Calculated properties

Task: estimate the AM05 result for Cs$_2$GeF$_2$BrCl$_3$ (space group Fmm2, #42) (remark: doubtful: it includes the strain energy of another functional's geometry).
Answer: mixing energy relative to Cs$_2$GeF$_2$Cl$_4$ and Cs$_2$GeF$_2$Br$_4$ in the I4/mmm structure 1.832 meV/atom